Computed values

We ran RPBE on fcc Ir Σ11 (113)[1-10] symmetric tilt grain boundary containing Mo solute (1 solute atom per 0.86 nm²) (remark: the same calculation in r2SCAN missed its lab check) and found that its segregation energy at the preferred site with respect to the substitutional position in bulk Ir (negative = exothermic) is -0.04 eV.